First-principles data

Task: estimate the PET-OMat-S (machine-learned potential) result for Sc3BiSe4S2 [P21/m, monoclinic].
Answer: transverse speed of sound in a polycrystal 2.179 km/s and elastic Debye temperature 253.7 K

Task: estimate the PET-OMat-S (machine-learned potential) result for Rh3Ni2Pt2 intermetallic [Cmcm, orthorhombic].
Answer: transverse speed of sound in a polycrystal 2.643 km/s and elastic Debye temperature 367.7 K

Q: What does MACE-MPA-0 (machine-learned potential) give for YSc5Ni2Zn4 intermetallic [C2/m, monoclinic]?
A: The transverse speed of sound in a polycrystal is 2.767 km/s and the elastic Debye temperature is 347.6 K.

Q: What does MACE-MPA-0 (machine-learned potential) give for NaLi2Sc6Nb3N12 [Fmm2, orthorhombic]?
A: The transverse speed of sound in a polycrystal is 4.915 km/s and the elastic Debye temperature is 722.2 K.

Q: What does PET-OMat-S (machine-learned potential) give for Mn2FePtNi4Pd4 [P1, triclinic]?
A: The transverse speed of sound in a polycrystal is 2.678 km/s and the elastic Debye temperature is 374.5 K.

Q: What does DFT-PBEsol give for Be4Sn4P6BiSb [P1, triclinic] (remark: doubtful: it relaxed to a cell whose proportions differ from the given one's by over 8%)?
A: The transverse speed of sound in a polycrystal is 2.956 km/s and the elastic Debye temperature is 350.8 K.

Q: What does DFT-r2SCAN give for W2Mo8AlNi intermetallic [P-1, triclinic]?
A: The transverse speed of sound in a polycrystal is 3.053 km/s and the elastic Debye temperature is 410.4 K.

Q: What does PET-OMat-S (machine-learned potential) give for CaMgAgGaSe4 [I-4, tetragonal]?
A: The transverse speed of sound in a polycrystal is 1.615 km/s and the elastic Debye temperature is 178.1 K.

Task: estimate the PET-OMat-S (machine-learned potential) result for Nb2Cr6Sn [Immm].
Answer: transverse speed of sound in a polycrystal 2.980 km/s and elastic Debye temperature 411.6 K

Task: estimate the SevenNet-l3i5+D3(BJ) (machine-learned potential) result for ZnCdGe2O6 [R3].
Answer: transverse speed of sound in a polycrystal 3.579 km/s and elastic Debye temperature 547.5 K

Task: estimate the SevenNet-0 (machine-learned potential) result for RbKOsO2F4 [Cm, monoclinic].
Answer: transverse speed of sound in a polycrystal 1.615 km/s and elastic Debye temperature 210.9 K

Q: What does PET-MAD-S 1.6 (machine-learned potential) give for Cu7Au intermetallic [P-6m2, hexagonal]?
A: The transverse speed of sound in a polycrystal is 2.084 km/s and the elastic Debye temperature is 301.7 K.

Q: What does PET-OMAD-S (machine-learned potential) give for Al3In2NAs3Sb [Cm, monoclinic]?
A: The transverse speed of sound in a polycrystal is 2.538 km/s and the elastic Debye temperature is 299.0 K.

Q: What does PET-MAD-S 1.6 (machine-learned potential) give for Ag2Cu2AlInGa2Se4Te4 [C2, monoclinic]?
A: The transverse speed of sound in a polycrystal is 1.862 km/s and the elastic Debye temperature is 207.8 K.

Task: estimate the MACE-MPA-0 (machine-learned potential) result for La4AlGa3O12 (lanthanum aluminum gallium oxide) [P-1, triclinic].
Answer: transverse speed of sound in a polycrystal 3.507 km/s and elastic Debye temperature 509.4 K

Q: What does MACE-MPA-0 (machine-learned potential) give for RuOsPO5 [C2/c]?
A: The transverse speed of sound in a polycrystal is 2.289 km/s and the elastic Debye temperature is 339.9 K.